Simulation summary

We ran a mean-field microkinetic model on RPBE//rev-vdW-DF2 (worse than guessing on published processes) on W thermal ALD on W(110) with W(C6H6)2 as the precursor and O3 as the co-reactant (doses: 10 Pa for 2 s then 100 Pa for 10 s, with 5 s purges) (remark: this model missed its lab check; the growth of metal is probably false, as such processes give oxides; the model has no sink for the precursor's carbon, so any that stays limits growth; saturation is unsure, as dense layers rebuild the surface; no growth of W, with solid WO3 favoured; that may be false, as this functional puts deposition too far uphill) and found that its net number of W atoms deposited per unit area per cycle at 100 °C is 0.00 atoms/nm² and its net number of W atoms deposited per unit area per cycle at 200 °C is 0.00 atoms/nm².